Computed values

At the r²SCAN level, intermetallic ScTiAg$_4$ in P4/mmm, tetragonal shows a Bader volume averaged over Sc sites of 11.2 Å^3, a Bader volume averaged over Ti sites of 11.7 Å^3 and a Bader volume averaged over Ag sites of 20.9 Å^3.
According to HSE06, C$_5$H$_8$AgBrN$_2$ in C2/m, monoclinic has a calculated lowest direct bandgap of 3.85 eV and a calculated fundamental gap including spin–orbit effects of 3.61 eV.
At the r2SCAN + SOC level, CrNiSb$_2$ (chromium nickel antimonide) in P$\bar{3}$m1, trigonal shows a magnetic anisotropy energy density of -0.61 MJ/m³ and a magnetic anisotropy ΔE of -0.30 meV per magnetic atom.
At the r²SCAN level, intermetallic Mg$_2$Ti$_2$Ir$_3$ in R$\bar{3}$m, rhombohedral (remark: metallic, and in good metals electrons carry most of the heat) shows a bulk-to-shear modulus ratio of 2.25, a P-wave velocity V$_P$ of 4.65 km/s, a speed of sound (transverse waves) of 2.46 km/s, a mean sound velocity v$_m$ of 2.75 km/s, a Debye temperature T$_D$ of 320 K and a minimum lattice thermal conductivity of 0.81 W/m-K.
At the r2SCAN+U level, ZnFeVO$_4$ (zinc iron vanadium oxide) in C2/m, monoclinic shows a 11 component of the elastic stiffness tensor in Voigt notation of 280 GPa, a 12 component of the elastic stiffness tensor in Voigt notation of 137 GPa, a 13 component of the elastic stiffness tensor in Voigt notation of 130 GPa, a 22 component of the elastic stiffness tensor in Voigt notation of 303 GPa, a 23 component of the elastic stiffness tensor in Voigt notation of 125 GPa and a 33 component of the elastic stiffness tensor in Voigt notation of 306 GPa.
According to r²SCAN, Mn$_2$FeZnN (manganese iron zinc nitride) in P4/mmm, tetragonal has a d(log moment)/d(log volume) of 0.70 and a hydrostatic bulk modulus of 142 GPa.
According to r²SCAN, intermetallic Hf$_2$MnFe in P4/mmm, tetragonal has an electronic density of states at the Fermi level N(E$_F$) of 1.11 per eV per atom.
At the r2SCAN+rVV10 level, K$_3$TlI$_4$ (potassium thallium iodide) in I4/mmm, tetragonal shows an energy separation ΔE to the next valence band of 0.94 eV.